Calculated properties

crystal	system	theory	remark	areal density of contacts from the film's N to the electrode's Zr [per nm²]	shortest length of contacts from the film's N to the electrode's Zr [Å]	mean length of contacts from the film's N to the electrode's Zr [Å]	areal density of contacts from the film's Al to the electrode's Zr [per nm²]	shortest length of contacts from the film's Al to the electrode's Zr [Å]	mean length of contacts from the film's Al to the electrode's Zr [Å]
short-circuited ZrN(111)/Al₀.₆₇Sc₀.₃₃N(0001)/ZrN(111) capacitor with a wurtzite film and N-terminated electrodes	8 cation planes thick, ordered alloy with zigzag chains of the rarer cation, rock-salt ZrN strained to fit the film, abrupt single-domain model, at the interface that the polarization points away from	r²SCAN+rVV10	not checked against measurements; an electrode reconstructed	7.2	2.10	2.10	14.5	3.32	3.35